Calculated properties

HISS predicts that the O-decorated V_N near the interface between Al2O3 and GaN(0001) (1.5 Å into the GaN from interface 1, the Ga face, (0001), of GaN against Al2O3) (remark: one site in one model; the defect moves or rebonds away from this site; includes a wider rearrangement of the stack; a lower state of another sort isn't counted; not checked against measurements) has an E_bind(O) (relative to the isolated atom, εF at the VBM of GaN, positive if exothermic) of 3.05 eV.